Calculations on the reaction Fe* + 3 F* + SiBr4(g) → Fe vacancy + FeF2Br(g) + SiFBr3(g) at a top Fe atom (originally bonded to 5 F) on fivefold-coordinated site on FeF3(01-12) (1.33 nm² cell) with RPBE//r2SCAN+rVV10 (remark: r2SCAN+rVV10 missed its lab check on which materials etch) yield an overall reaction energy per removed atom of 1.64 eV.
With GGA-PBEsol, we obtain for the band of the symmetric C-H stretch of CH3 bonded to Al (2 modes per cell) at the reacting site after the step O-SiMe3* + AlMe3 → O-AlMe2* + SiMe4 (earlier: SiMe3(NMe2) binds at O-H and loses NMe2 as HNMe2) on hydroxylated α-Al2O3(0001) surface with 15.3 bridging OH groups per nm² (1.4 nm² cell) (remark: such values missed their lab check in r2SCAN+rVV10; the product may have lower forms) an intensity-weighted average harmonic wavenumber of 2918 cm^-1.
With PBE0-D3(BJ)/SMD//B3LYP-D4, we obtain for the breaking of the Si-O bond in Si(OH)3-OB(OH)3⁻ (a model cluster for borosilicate glass) by H2PO4⁻ in aqueous solution (3 further explicit waters, etchant at 1 mol/L, associative path) (remark: this method missed its lab check; continuum solvation is poor at so high a charge) a Gibbs free energy of activation ΔG‡ at 25 °C for the greatest climb from the reactants or any previously reached minimum of 55.2 kJ/mol and a log10 k (Eyring, per bond, k in s⁻¹, 25 °C, 1 M etchant) of 3.1.
Calculations on a surface Si atom (bonded to 3 N, and to C of the adsorbate; 0.4 Å above the adsorbate-free surface's top heavy atom) beside intact adsorbed acetic acid on bare β-Si3N4(10-10) (coverage 0.76 per nm²) with r2SCAN on r2SCAN+rVV10 geometries (remark: at best metastable, as a reacted form is lower; a bond of the surface opens) yield a Bader charge on Si in the ground state of 2.96 e and a QTAIM charge of Si in the presence of the core hole, including the hole's charge of 2.56 e.
With DD-PBE0 on HSE06 geometries, we obtain for nitrogen-site oxygen complexed with a boron vacancy (ON–VB) in hexagonal BN (at the measured lattice, charge -1, spin 1/2, about C2v symmetry, nucleus: O with 2 B at 1.36 to 1.37 Å, part of the defect, 2.71 Å from the atom with the most spin) an isotropic ¹⁷O hyperfine constant A_iso of 6.95 MHz, a ¹⁷O anisotropic hfi parameter (A∥ − a)/2 of 0.26 MHz, a ¹⁷O CQ of 5.91 MHz and a Voronoi spin population of the atom of 0.000 electrons.
Calculations on a Si vacancy near the SiO2/Si0.75Ge0.25(110) interface (Si0.75Ge0.25 strained to Si) (8.7 Å into the Si0.75Ge0.25 from interface 1, at a site bonded to 4 Si, Fermi level at the VBM of Si0.75Ge0.25, against Si) with HSE06 hybrid DFT (remark: one site in one model; the defect moves or rebonds away from this site; a nearby site is lower; its rebonding leaves an atom further out short of a bond; not converged with the cell's size; not checked against measurements) yield a formation energy for a defect charge of -3 of 5.96 eV.
Calculations on the band of the symmetric Si-O stretch of O bonded to Ga and Si (mixed with the Ga-O stretch of O bonded to Ga and Si; one mode per cell) at the reacting site after the step O-H* + O-SiH2(NHtBu)* → (O)2SiH2* + tBuNH2 (earlier: SiH2(NHtBu)2 binds at O-H and loses NHtBu as tBuNH2) on amorphous InGaZnO4 with a surface OH density of 6.9 nm⁻² (1.2 nm² cell) with rev-vdW-DF2 (remark: one small patch, and a learned potential made the glass; the product may have lower forms) yield an average length of the stretching bonds of 1.643 Å.
Calculations on an O atom (bonded to 1 In and 2 Ga; 2.50 Å from the defect) at an O vacancy (charge +2; the missing O was bonded to 3 Ga; nearest metals Ga at 1.8 Å, Ga at 2.1 Å, Ga at 2.8 Å, In at 3.1 Å and Ga at 3.5 Å) in amorphous In-Ga oxide (In:Ga = 1:2) with r2SCAN meta-GGA (remark: not checked against measurements; a learned potential made the glass; without the cell's charged background, about 0.2 eV higher per unit of positive charge; with the core hole its sign may differ) yield an O 1s BE shift (initial state only) vs. mean O BE of the defect-free film of 0.18 eV and an initial-state O 1s core-level shift (CLS) from the same atom's binding energy in the pristine structure of 0.16 eV.
Calculations on SiMe3(OH) adsorbed on bare monoclinic HfO2(-111) (coverage 0.76 per nm², intact) with RPBE-D3//r2SCAN+rVV10 (remark: not checked against measurements; at best metastable, as a reacted form is lower in r2SCAN+rVV10) yield an Ead (negative values indicate attraction to the surface) of -1.38 eV.
Calculations on CdTe (F-43m) (in uniaxial strain normal to (100), lateral lattice held) with r2SCAN meta-GGA yield a tensile stress (true) at 18% extension of 7.38 GPa, a tensile stress (true) at 21% extension of 8.24 GPa and a tensile stress (true) at 24% extension of 8.99 GPa.
Calculations on a zero-bias MIM junction of FE Hf0.5Zr0.5O2(001) (Pca2_1) with W(110) on both sides (8 cation planes thick, ordered alloy, bcc W strained to fit the film, abrupt single-domain model, polarization counted from cubic fluorite, with Ru in place of the metal of the electrode's first plane at its top interface, polarized away from the top interface) with RPBE on r2SCAN+rVV10 geometries (remark: not checked against measurements) yield a top-interface electron barrier change from the unmodified interface of 0.37 eV.
With r2SCAN on r2SCAN+rVV10 geometries, we obtain for reacted XeF2 (split into Xe (with no bond to the surface) and 2 × F (on Ti)) on TiN(111) with a full NH adlayer extending the nitrogen sublattice (coverage 1.08 per nm²) (remark: an idealized termination; other products may be lower) a work function after adsorption of 3.95 eV.
With HSE06 on r2SCAN geometries, we obtain for a Ga atom (bonded to 5 O; 2.77 Å from the defect) (the higher in coupling of 2 such) at interstitial H (charge +1; as a hydroxyl; nearest metals Ga at 2.3 Å, In at 2.6 Å, Ga at 2.8 Å, Ga at 2.8 Å and Ga at 2.9 Å) in amorphous In-Ga-Zn oxide (In:Ga:Zn = 1:2:1) (remark: such values missed their lab check; a learned potential made the glass) a ⁷¹Ga QCC (C_Q) of -20.9 MHz.
Calculations on a single Sb adatom on bare TiC(100) with transition-state theory on rev-vdW-DF2 with r2SCAN+rVV10's prefactor (remark: the same calculation in r2SCAN+rVV10 missed its lab check on barriers) yield an adatom hop rate per path along the easy diffusion direction at 25 °C of 1.7e+09 s⁻¹, an adatom hop rate per path along the easy diffusion direction at 100 °C of 7.5e+09 s⁻¹, an adatom hop rate per path along the easy diffusion direction at 250 °C of 4.1e+10 s⁻¹ and an adatom hop rate per path along the easy diffusion direction at 400 °C of 1.1e+11 s⁻¹.
Calculations on CdTe (F-43m) with Br replacing 6.25% of the Te atoms (9.0×10²⁰ cm⁻³) (periodic array of neutral dopants, at the undoped r2SCAN+rVV10 lattice, no spin-orbit coupling) with LAK on r2SCAN geometries (remark: not checked against measurements) yield a Fermi energy referenced to the CBM (RBA, dopant-free host, same electron density) of 1.097 eV and a DOS at the Fermi level in the rigid-band approximation (undoped host, same electron density) of 5e+21 per eV per cm³.
With HSE06 hybrid DFT, we obtain for a Ge dangling bond (backed by three Ge) near the interface of GeO2 on Ge(111) (0.8 Å into the Ge from interface 2) (remark: one site in one model; this method missed its lab check) an a_iso (73Ge, atom with the most spin, q = 0) of -188.8 MHz.